DFT-r2SCAN predicts that a Zn atom (bonded to 4 O; 2.23 Å from the defect) at an O vacancy with one H 4.2 Å away (charge -1; as H on metal; the missing O was bonded to 2 In, 1 Ga and 1 Zn; the metals nearest to the vacant site are In at 1.6 Å, In at 2.0 Å, Zn at 2.2 Å, Ga at 3.3 Å and Ga at 3.4 Å) in InGaZnO4 (amorphous) (remark: such values missed their lab check; a learned potential made the glass; metals trap two of the electrons, and in HSE06 such forms are almost never as stable as charge +1; the sign means little, as η is near 1) has a C_Q(⁶⁷Zn) of 30.4 MHz and an electric field gradient asymmetry parameter of 0.94. HSE06 on r2SCAN geometries gives a Zn atom (bonded to 4 O; to 5 O without the defect; 2.25 Å from the defect) at an O vacancy (charge +2; the missing O was bonded to 4 Zn; nearest metals Zn at 2.2 Å, Zn at 2.5 Å, Zn at 2.6 Å, Ga at 3.3 Å and Ga at 3.6 Å) in amorphous In-Ga-Zn oxide (In:Ga:Zn = 1:1:2) (remark: such values missed their lab check; a learned potential made the glass; the sign means little, as η is near 1) a C_Q(⁶⁷Zn) of -27.5 MHz.